DFT results

* Th (100)/SiS2 (010): r2SCAN+rVV10 (remark: this method failed a lab check: work of separation) work of interfacial separation 1.86 J/m^2
* MgSe (100)/GaP (100): r2SCAN+rVV10 work of interfacial separation 0.95 J/m^2, minimum atom–atom distance between film and substrate 2.68 Å, dipole-induced potential shift at the interface -0.86 eV
* TaO2 (100)/V3Sn (110): r2SCAN+rVV10 work of interfacial separation 3.12 J/m^2, minimum atom–atom distance between film and substrate 1.78 Å, contact potential difference Φ(TaO2) − Φ(V3Sn) 0.83 eV
* P21/m HfSe3(001) on F-43m BN(100): r2SCAN+rVV10 work of interfacial separation 0.48 J/m^2, minimum atom–atom distance between film and substrate 2.03 Å, dipole-induced potential shift at the interface 0.20 eV
* I4/m Ta4N5(001) on P2/c GdTaO4(11-1): r2SCAN+rVV10 (remark: this method failed a lab check: work of separation) work of interfacial separation 1.61 J/m^2
* I4/mmm TiAl3(101) on Pbcn Mo2C(101): r2SCAN+rVV10 work of interfacial separation 4.48 J/m^2, minimum atom–atom distance between film and substrate 2.12 Å, contact potential difference Φ(TiAl3) − Φ(Mo2C) 0.44 eV
* film of Cr (110) on AlN (11−20): r2SCAN+rVV10 (remark: this method failed its lab check) work of separation (WoS) 2.52 J/m^2, work of adhesion (capped at twice the metal surface energy) 2.52 J/m^2, θc 101 deg
* FeRh (110)/Fe (110): r2SCAN+rVV10 work of interfacial separation 5.50 J/m^2, minimum atom–atom distance between film and substrate 2.50 Å, contact potential difference Φ(FeRh) − Φ(Fe) 0.02 eV
* SrO2 (001)/HfO2 (001) [Pbca]: r2SCAN+rVV10 work of interfacial separation 1.46 J/m^2, minimum atom–atom distance between film and substrate 2.19 Å, dipole-induced potential shift at the interface -2.91 eV
* Ag (111)/Na3As (0001): r2SCAN+rVV10 (remark: this method failed a lab check: work of separation) work of interfacial separation 0.68 J/m^2
* FeNi3 (110)/CaMgC2O6 (10-11): r2SCAN+rVV10 (remark: this method failed a lab check: work of separation) work of interfacial separation 0.77 J/m^2
* film of Mg (0001) on Si-terminated Mo3Si (110): r2SCAN+rVV10 work of separation (WoS) 2.00 J/m^2, work of adhesion (capped at twice the metal surface energy) 1.33 J/m^2, θc 0 deg, equilibrium interfacial distance d0 1.81 Å